DFT results

Task: estimate the r²SCAN result for tetragonal LuGaAl2O6 (space group P4/mmm).
Answer: cell volume per atom 9.6 A^3/atom